ZnTh(BO3)2 (P-4n2) was studied in r2SCAN, where its lattice mismatch strain on Ge(001) (best symmetry-preserving match) equals 1.4 %.
Within r2SCAN, wurtzite lithium chloride is found to have a magnetic moment of 0.00 μB/atom.
B2 TaW was studied in PBEsol, where its mean atomic volume equals 16.5 Å3/atom.
Within r²SCAN+rVV10, ZrCuSiAs-type LaMnAsO (P4/nmm) is found to have a mean atomic volume of 18.9 Å3/atom.
Within r2SCAN, K₆AlMoO₄F₇ (P3m1, No. 156) is found to have a density of 2.79 g cm⁻³ and a cohesive energy of 4.61 eV/atom.
Within HSE06, CsSrAs (P4/nmm, No. 129) is found to have a calculated electronic band gap of 1.63 eV.
lithium metahafnate (C2/c, No. 15) (metal: Li, start: crystal) was studied in PBE, where its reduction potential vs. Li equals 0.25 V, its Li capacity of the first reduction step equals 64 mAh/g, its upper limit of the electrochemical stability window vs. Li equals 3.11 V and its first-step Li extraction capacity equals 223 mAh/g.
Within r2SCAN, Li₂BaCl₄ (I422, No. 97) is found to have a density of 2.77 g cm⁻³, an energy relative to competing phases of 52 meV/atom and a cohesive energy of 3.88 eV/atom.
Within r2SCAN, Sc₂Ni₆B (Fm3̄m, No. 225) is found to have a mean atomic volume of 11.8 Å3/atom.
Within r2SCAN, YAP (yttrium monoaluminate) is found to have an epitaxial strain on Si(001) (best simple match) of 4.4 %.
MnNiAs (F-43m) was studied in r2SCAN, where its mean atomic volume equals 14.7 Å3/atom.
Within r2SCAN, Co5Si2 (P-3m1) is found to have a lattice mismatch strain on Si(111) (best symmetry-preserving match) of 0.5 %, a minimum coincidence cell area A_min on Si(111) (misfit ≤ 2%) of 13 Å², a misfit strain for the best simple symmetry-preserving match to Si(111) of 0.5 % and an epitaxial strain on Si(111) (best simple match) of 0.5 %.